DFT results

We ran TASK on an N vacancy near the interface of Si3N4 on the polar faces of Al0.25Ga0.75N (5.0 Å into the amorphous Si3N4 from interface 1, the metal face, (0001), of Al0.25Ga0.75N against Si3N4, at a site bonded to 3 Si) (remark: one site in one model; a metastable level in HSE06; the glass itself may hold the carrier; includes a wider rearrangement of the stack; the carrier is trapped on other atoms nearby; its rebonding leaves an atom further out short of a bond; the same calculation in HSE06 missed its lab check) and found that its (+3/+2) charge transition level above the VBM of Al$_{0.25}$Ga$_{0.75}$N is 0.92 eV.